First-principles data

LDA + Kubo-Greenwood on PBEsol geometries gives randomly placed Ar atoms on Cu sites in Cu (space group Fm-3m) (5.8 per 100 lattice sites, atoms at rest, averaged over directions) (remark: the lattice partly rebuilt itself on relaxing; a cell changed shape, which a film might not allow) a residual electrical resistivity of 30.9 micro-ohm cm and a specific residual resistivity of the defects ρ_0/c of 5.4 μΩ cm per % of sites.

r2SCAN + Kubo-Greenwood on PBEsol geometries predicts that randomly placed Zr atoms on Si sites in NiSi (space group Pnma) (3.1 per 100 lattice sites, or 6% of the Si sites, atoms at rest, averaged over directions) (remark: many defects may have changed form on relaxing) has a residual electrical resistivity of 78.1 micro-ohm cm and a specific residual resistivity of the defects ρ_0/c of 25 μΩ cm per % of sites.

LDA + Kubo-Greenwood on PBEsol geometries predicts that randomly placed F atoms on Ru sites in cubic AlRu (space group Pm-3m) (11.8 per 100 lattice sites, or 24% of the Ru sites, atoms at rest, averaged over directions) (remark: the lattice partly rebuilt itself on relaxing) has a residual electrical resistivity of 146 micro-ohm cm and a specific residual resistivity of the defects ρ_0/c of 12 μΩ cm per % of sites.

PBEsol + Kubo-Greenwood predicts that randomly placed Ta atoms on W sites in W (space group Im-3m) (12.0 per 100 lattice sites, atoms at rest, averaged over directions) (remark: the extrapolation to zero broadening is over 20% unsure; spin-orbit coupling, which is left out, would probably raise it) has a residual electrical resistivity of 4.1 micro-ohm cm and a specific residual resistivity of the defects ρ_0/c of 0.34 μΩ cm per % of sites.

r2SCAN + Kubo-Greenwood on PBEsol geometries gives randomly placed Ag atoms on Al sites in cubic ScAl3 (space group Pm-3m) (5.8 per 100 lattice sites, or 8% of the Al sites, atoms at rest, averaged over directions) a residual electrical resistivity of 34.1 micro-ohm cm and a specific residual resistivity of the defects ρ_0/c of 5.9 μΩ cm per % of sites.

PBEsol + Kubo-Greenwood predicts that randomly placed Cr atoms on Ti sites in orthorhombic TiSi2 (space group Fddd) (2.9 per 100 lattice sites, or 9% of the Ti sites, atoms at rest, averaged over directions) (remark: the extrapolation to zero broadening is over 20% unsure) has a residual electrical resistivity of 28.3 micro-ohm cm and a specific residual resistivity of the defects ρ_0/c of 9.9 μΩ cm per % of sites.

LDA + Kubo-Greenwood on PBEsol geometries gives randomly placed Zr atoms on Al sites in cubic Al (space group Fm-3m) (2.9 per 100 lattice sites, atoms at rest, averaged over directions) a residual electrical resistivity of 14.4 micro-ohm cm and a specific residual resistivity of the defects ρ_0/c of 5.0 μΩ cm per % of sites.